Calculated properties

crystal; space group; system; method; remark; result
tetragonal niobium arsenide; I4_1md; freestanding 1.13 nm (112) film, 10 atomic layers, unlike faces with the top one Nb-terminated, with 3.2 Cl atoms/nm² adsorbed in an ordered layer on the top face; PBEsol on rescaled r2SCAN geometries; functionals differ widely on its moments; DOS at EF per conductor atom 0.620 states/(eV atom)
tetragonal tantalum phosphide; I4_1md; freestanding 0.57 nm (001) film, 4 atomic layers, unlike faces with the top one Ta-terminated, with 9 Cl atoms/nm² adsorbed in an ordered layer on the top face; DFT (r2SCAN); -; DOS at EF per conductor atom 0.537 states/(eV atom)
orthorhombic zirconium disilicide; Cmcm; freestanding 0.42-nm-diameter nanowire oriented along the [001] direction, 3 atoms per repeat, as ZrSi2; RPBE on rescaled r2SCAN geometries; another spin state competes; Fermi-level DOS per atom 0.823 states/(eV atom)
hexagonal ruthenium; P6_3/mmc; Mg randomly substituted for Ru, 6.2 per 100 lattice sites; DFT (PBEsol); -; Fermi-level DOS per atom 0.83 states/(eV atom)
monoclinic CuAl; C2/m; F randomly substituted for Cu, 6.0 per 100 lattice sites, or 12% of the Cu sites; DFT (PBEsol); many defects may have changed form on relaxing; Fermi-level DOS per atom 0.23 states/(eV atom)
Rh; Fm-3m; randomly placed V atoms on Rh sites, 12.0 per 100 lattice sites; LDA on PBEsol geometries; -; Fermi-level DOS per atom 1.1 states/(eV atom)
tetragonal Ru2Al3; I4/mmm; Cl randomly substituted for Al, 6.0 per 100 lattice sites, or 10% of the Al sites; DFT (PBEsol); -; Fermi-level DOS per atom 0.23 states/(eV atom)
Ta2Si; I4/mcm; free-standing 0.49 nm diameter [001] nanowire, 6 atoms per repeat, as Ta4Si2; DFT (r2SCAN); "magnetic here, unlike the bulk, perhaps spuriously; another spin state competes"; smeared DOS at EF (Fermi level inside the gap) 0.256 states/(eV atom)